Calculated properties

crystal & space group & functional & remark & bulk modulus [GPa] \\
\hline
Ir$_{2}$Co$_{3}$Ag & P3m1, No. 156 & DFT-PBEsol & - & 233 \\
Rh$_{2}$CoAl & Fm$\bar{3}$m, No. 225 & DFT-PBEsol & - & 225 \\
Y$_{2}$Ni$_{3}$ & Cmce, No. 64 & PET-OMat-S (machine-learned potential) & - & 98 \\
AuAlTe$_{2}$ & I$\bar{4}$2d, No. 122 & DFT-r2SCAN & - & 56 \\
Nb$_{6}$ON$_{5}$ & I4/mmm, No. 139 & MACE-MPA-0 (machine-learned potential) & - & 230 \\
KNa2Au3AsP & R3m & DFT-PBEsol & - & 36 \\
FePtCo$_{2}$Mn$_{8}$ & Pm, No. 6 & PET-OMat-S (machine-learned potential) & - & 32 \\
MgBePb2P4 & I-4 & DFT-PBEsol & - & 61 \\
Cs$_{2}$GeI$_{4}$ & I4/mmm, No. 139 & PET-OMat-S+D3(BJ) (machine-learned potential) & - & 14 \\
YTiVIr$_{2}$ & F222, No. 22 & MACE-MPA-0 (machine-learned potential) & doubtful: it relaxed to a cell whose proportions differ from the given one's by over 8% & 128 \\
TaPdZn$_{2}$ & P4/mmm, No. 123 & DFT-PBEsol & - & 169 \\
In4Al4P6SbAs & Cm & PET-MAD-S 1.6 (machine-learned potential) & - & 66 \\